hafnium zirconium titanium sulfide (HfZrTiS6) (#8), +2.4% uniaxial deformation along [010]
functional: r2SCAN+D3(BJ)
volume: 21.8 A^3/atom

iron cobalt nickel nitride (FeCo2NiN) (#123)
functional: DFT-PBEsol
volume: 10.0 A^3/atom

BaAuSi2P3 (P21/m)
functional: DFT-HSE06
calculated band-gap energy: 1.44 eV

Cu6ZnGa intermetallic (#187)
functional: DFT-PBEsol
room-temperature resistivity: 4.3 μΩ-cm

IBrCl2 (#8)
functional: rVV10
calculated band-gap energy: 1.27 eV

tin germanide (Sn7Ge) (#121)
functional: DFT-PBEsol
density of electronic states g(E) within roughly 0.4 eV on either side of the Fermi level: 0.493 states/eV per atom
max. Γ phonon freq. (computed cell): 156.9 cm-1
ΔE_mix vs. I41/amd Sn and I41/amd Ge: 11.76 meV atom⁻¹

Cd3SSeTe (#44)
functional: DFT-HSE06
calculated E_g^dir: 1.401 eV

barium strontium gold oxide (BaSr2Au3O6) (#12)
functional: DFT-r2SCAN
volume: 20.9 A^3/atom

L11 PdPt
functional: MACE-MPA-0 (machine-learned potential)
remark: without LO-TO splitting
top zone-centre optical mode: 198 cm-1

TaNbAu (P4/nmm), on the lattice of TaNbPd
functional: DFT-r2SCAN
nearest-neighbor distance averaged over all atoms: 2.782 Å
average distance from the Au site to its 14 nearest neighbors: 2.978 Å

Ge3Si (#166)
functional: HISS+SOC
calculated E_g^dir: 1.301 eV

Al2BAs3 (#44), (100) in-plane biaxial strain of +0.5%
functional: TM
strain energy: 0.640 meV atom⁻¹
mean in-plane stress σ_∥ (positive = tensile): 1.067 GPa

LaYCo intermetallic (#71), +1.6% uniaxial deformation along [100]
functional: HSE12
volume: 26.4 A^3/atom

SrIn4 (I4/mmm), on the lattice of KIn4
functional: DFT-HSE06
density of electronic states g(E) within roughly 0.2 eV on either side of the Fermi level: 0.255 states/eV per atom

CsRbH2I4 (I422)
functional: GW (G0W0 from r2SCAN)
calculated band-gap energy: 6.02 eV

silver tungsten sulfide (Ag2WS4) (#121), +2% uniaxial deformation along [100]
functional: rVV10
frequency of the lowest Γ-point optical mode (negative values denote imaginary frequencies): 41.44 cm-1